{"compound": "CrNiAs2Se6", "space_group": "#5", "method": "rev-vdW-DF2", "a [angstrom]": 6.462, "b-axis lattice constant [angstrom]": 11.19, "c lattice constant [angstrom]": 6.421, "mass density [g/cm3]": 5.551, "average nearest-neighbor distance ⟨dNN⟩ [angstrom]": 2.455, "lattice angle β of the conventional cell [deg]": 108.9}